Computed values

- wurtzite AlN (P63mc), Hf on Al's site, charge 0, spin 1/2, about Cs symmetry, nucleus: Al with 4 N at 1.87 to 1.90 Å, 5.33 Å from the atom with the most spin, mean of 2 alike: DFT-HSE06 aluminum-27 nuclear quadrupole coupling eQV_zz/h 2.24 MHz, electric field gradient asymmetry parameter 0.61, integrated spin magnetization in the atom's Voronoi volume 0.008 electrons, atomic s spin population ρ$_{s}$ (PAW sphere) 0.003 electrons, PAW-sphere p spin population of the atom 0.002 electrons, d-projected spin magnetization within the atom's PAW sphere 0.001 electrons
- α-Al$_{2}$O$_{3}$, rhenium dopant on an aluminum site, charge -1, spin 1/2, about C1 symmetry, nucleus: Al with 6 O at 1.81 to 2.00 Å, 3.28 Å from the atom with the most spin: PBEsol on HSE06 geometries aluminum-27 nuclear quadrupole coupling eQV_zz/h -3.85 MHz, integrated spin magnetization in the atom's Voronoi volume 0.004 electrons